1. HfCp2Cl2 adsorbed on bare Ru(0001), coverage 0.99 per nm², reacted: split into HfC10H10Cl (on Ru) and Cl (on Ru), 1 Hf-Cl bond opened: r2SCAN+rVV10 (remark: this method missed its lab check; other products may be lower) reactive adsorption energy from the gas (negative if exothermic) -2.76 eV
2. TaCl5 on the bare CoSi2(111) surface, terminated by a complete Si-Co-Si trilayer, coverage 0.91 per nm², reacted: split into TaCl3 (on Co and Si), Cl (on Si) and Cl (on Co and Si), 2 Ta-Cl bonds opened: r2SCAN+rVV10 (remark: not checked against measurements; other products may be lower) reactive adsorption energy from the gas (negative if exothermic) -1.91 eV